{"formula": "Cu2Ag4GaSn", "sg": "Amm2", "xc": "r²SCAN", "remark": "doubtful: the cell and its end members may not have kept one structure", "excess enthalpy over a mechanical mixture of P-6m2 Cu6GaSn and P-6m2 Ag6GaSn [meV/atom]": 64.83}